DFT results

r²SCAN+rVV10 and r²SCAN predicts that In₃AlSb₄ (space group I4̄2m) (remark: signs depend on the cell's orientation) has an e14 coefficient of 0.10 C m⁻² and an e36 coefficient of 0.11 C m⁻².

r²SCAN with spin–orbit coupling predicts that holes in Sr₃GeS₄ (space group Pmn2₁) has a largest ratio of power factor to scattering time at 300 K of 7.5 ×10¹⁰ W/(m K² s), a largest ratio of power factor to scattering time at 600 K of 15 ×10¹⁰ W/(m K² s) and a largest ratio of power factor to scattering time at 900 K of 21 ×10¹⁰ W/(m K² s).

DFT-r2SCAN gives Zn₃BeS₄ (space group P4̄3m) a formation energy relative to the convex hull of 20 meV/atom, an atomization energy per atom of 3.53 eV atom⁻¹ and a D_calc of 3.80 g/cc.

r²SCAN with spin–orbit coupling predicts that holes in YRhTeO₆ (space group P3̄1c) (remark: The holes are so heavy that they may hop rather than move in bands, which the calculation assumes) has a Seebeck coefficient at 900 K and a carrier concentration of 1e+18 cm⁻³ of 888 μV/K, a Seebeck coefficient at 900 K and a carrier concentration of 1e+19 cm⁻³ of 690 μV/K, a Seebeck coefficient at 900 K and a carrier concentration of 1e+20 cm⁻³ of 491 μV/K and a Seebeck coefficient at 900 K and a carrier concentration of 1e+21 cm⁻³ of 292 μV/K.